Computed values

Within LC-ωPBE-D3(BJ)/SMD//B3LYP-D4, the aqueous cleavage of the Si-O bond of Si(CH3)2(CH2OC(O)(C(CH3)(=CH2)))-OCH2CH3 by OH⁻ (3 added explicit waters, c(etchant) = 1 mol/L, along the associative path) (remark: this method missed its lab check; the change with temperature is unreliable) is found to have a per-bond log10 TST rate (rate in s⁻¹) for 1 M etchant at T = 80 °C of 1.3.
The reaction ZrBr2* + F* + SiBr4(g) → ZrBr3* + SiFBr3(g) at a top Zr atom (originally bonded to 6 F) on (-111) face of β-ZrF4 (cell area 1.80 nm²) was studied in ωB97M-V//r2SCAN+rVV10 (remark: not checked against measurements; a state may be metastable), where its ΔE of ligand uptake equals -0.05 eV.
Within LAK on r2SCAN geometries, an O atom (bonded to 1 In and 2 Ga at 1.81 to 2.07 Å) in amorphous In-Ga oxide (In:Ga = 1:2) (defect-free, quenched sample 2) (remark: such values missed their lab check; a learned potential made the glass; the sign means little, as η is near 1) is found to have a ¹⁷O quadrupole coupling constant (C_Q) of -4.69 MHz.
Within r2SCAN-D4//ωB97X-D3(BJ), gaseous AgCl(N2) (name: chloro(dinitrogen)silver) (remark: not checked against measurements) is found to have an IE_v of 9.80 eV, an adiabatic ionization energy of 9.81 eV, an adiabatic electron affinity (AEA) with the anion as a loose complex of fragments of 1.04 eV and a VDE of the anionic complex of weakly interacting fragments of 1.84 eV.
Within HSE06, Cr substituting for Si (Cr_Si) in β-silicon nitride (charge 0, spin 1, about Cs symmetry, nucleus: Cr with 4 N at 1.79 to 1.84 Å, part of the defect and with the most spin) is found to have a spin density integrated over the atom's Voronoi cell of 1.916 electrons, a net s-electron spin within the atom's projector augmented-wave sphere of 0.018 electrons, a PAW-sphere p spin population of the atom of 0.010 electrons and a d contribution to the site's PAW-sphere spin magnetisation of 1.896 electrons.
solid Ga(PMe3)Cl3 (hypothetical molecular crystal isostructural with its aluminum counterpart, space group P21/m, 2 formula units per primitive cell) was studied in rev-vdW-DF2 (remark: this method missed its lab check on differences between like compounds; probably too high, as the crystal has no thermal expansion or disorder), where its ΔS_subl (T = 298 K, P = 1 bar) equals 209 J/(mol K).
Within PBE0-D3(BJ)//ωB97X-D3(BJ), the gas-phase dissociative ionization e⁻ + Ge(vinyl)2 → Ge(vinyl) + C2H3⁺ + 2 e⁻ (remark: not checked against measurements) is found to have a 0 K thermochemical threshold energy of 11.85 eV.
La-substituted wurtzite Al0.67Sc0.33N (16.7% cation-site substitution) (biaxially strained (-3%) (0001) film, single Al24Sc16La8N48 SQS, coherent polarization reversal through the layered hexagonal phase) was studied in r2SCAN+rVV10, where its volume per cation at the transition state equals 24.86 Å³, its c/a (TS) equals 1.577 and its calculated band gap (at the transition state) equals 2.16 eV.